Within r2SCAN+rVV10, the band of the Si-H stretch of SiH bonded to three Si (one mode per cell) at the reacting site after the step Si2H6(g) → Si2H5* + H* (at the two atoms of one dimer (bare Si and bare Si)) on Si(001)-(2×1) slab with the remaining surface sites passivated by hydrogen (lateral cell size 2.4 nm²) (remark: not checked against measurements; this method's intensities are noisy on Si and Ge, and weak ones by twofold or more; the product may have lower forms) is found to have an infrared intensity (per cell, field normal to the surface) of 11 km/mol.

Within rev-vdW-DF2, the band of the Hf-O stretch of OH bonded to Hf (mixed with the motion of the slab's own bonds; the highest in wavenumber of 3 such; one mode per cell) at the reacting site before the step Hf-O-H* + ZrCl4 → Hf-O-ZrCl3* + HCl (earlier: HfCl4 binds at O-H and loses Cl as HCl, then H2O replaces the grafted group's Cl with OH, releasing HCl (three times)) on α-cristobalite SiO₂(101) slab bearing 4.9 single silanols (≡Si-OH) per square nanometer of surface (lateral cell size 1.6 nm²) (remark: not checked against measurements; less sure, as it couples to atoms that were held) is found to have an infrared intensity (per cell, field normal to the surface) of 7.9 km/mol.